First-principles data

formula	system	functional	remark	log10 of the probability of reaction per impinging gas molecule at 300 °C, provided the layer does not block it
CH3CH2I* → CH3CHI* + H* on Ir(111) precovered with 2.9 PF3/nm²	1.03 nm² surface supercell	harmonic transition-state theory on optB88-vdW//rev-vdW-DF2	the same calculation in rev-vdW-DF2 missed its lab check on clean surfaces' barriers; any barrier to entering the layer is left out; further bonds break past the saddle	-1.7
dissociation of adsorbed CH3OH into adsorbed CH2OH and H on Ru(0001) with 1.9 preadsorbed Cp ligands per nm²	1.59 nm² surface supercell	harmonic transition-state theory on rev-vdW-DF2	this method missed its lab check on clean surfaces' barriers; any barrier to entering the layer is left out	-4.1